Calculated properties

We ran HISS on the Li_i-Sn_Hf associate in baddeleyite-type hafnia (N↑ − N↓ equivalent to 0 μB at q = +1 and 1 μB at q = 0) (remark: one charge is never the lowest (negative U)) and found that its mass-weighted displacement ΔQ between charge states +1 and 0 is 2.51 amu^½ Å and its max. atomic displacement, +1/0 is 0.29 Å.
We ran HISS on the Ni_i-In_Si associate in diamond cubic silicon (M_tot = 1 μ_B at q = 0, M_tot = 0 μ_B at q = -1, metastable state at q = -1) and found that its mass-weighted displacement ΔQ between charge states 0 and -1 is 1.37 amu^½ Å and its max. atomic displacement, 0/-1 is 0.13 Å.
When the point defect C_i in zincblende gallium arsenide (F-43m) (M_tot = 1 μ_B at q = +1, M_tot = 2 μ_B at q = 0, metastable state at q = +1) is calculated with HSE (remark: the spin is unsure), the mass-weighted displacement ΔQ between charge states +1 and 0 is 1.63 amu^½ Å and the max. atomic displacement, +1/0 is 0.06 Å.
We ran HSE on Ag on Zn's site next to a vacancy of Zn in wurtzite ZnO (P63mc) (net spin 1 μB at charge -2 and 0 μB at charge -3) (remark: the pair isn't bound at some charges) and found that its mass-weighted displacement ΔQ between charge states -2 and -3 is 5.29 amu^½ Å and its max. atomic displacement, -2/-3 is 0.54 Å.